Computed values

β1-NiZn by vdW-DF2 (remark: doubtful: it includes the strain energy of another functional's geometry) -> E$_{form}$ -0.23 eV per atom
monoclinic As$_3$Ga$_6$NP$_2$ (space group Cm, no. 8) by GGA-PBE (remark: doubtful: it includes the strain energy of another functional's geometry) -> E$_{form}$ -0.25 eV per atom
orthorhombic ReTi (space group Cmmm, no. 65) by PET-OMAD-S (machine-learned potential) -> E$_{form}$ -0.33 eV per atom
Zn12SeSTe10 (space group P1, #1) by r²SCAN -> E$_{form}$ -0.61 eV per atom
monoclinic GeHfN$_8$Si$_3$Zr (space group Pm, no. 6) by r2SCAN+D3(BJ) (remark: doubtful: it includes the strain energy of another functional's geometry) -> E$_{form}$ -1.06 eV per atom
monoclinic Ge$_2$Si$_2$TiZr (space group C2, no. 5) by GGA-PBEsol -> E$_{form}$ -0.58 eV per atom
tetragonal Cr$_2$In (space group I4/mmm, no. 139) by SevenNet-l3i5 (machine-learned potential) -> E$_{form}$ 0.23 eV per atom
orthorhombic MoSe$_4$W (space group Pmma, no. 51), two-dimensional crystal, 1 layer by GGA-PBE (remark: doubtful: it includes the strain energy of another functional's geometry) -> E$_{form}$ -0.60 eV per atom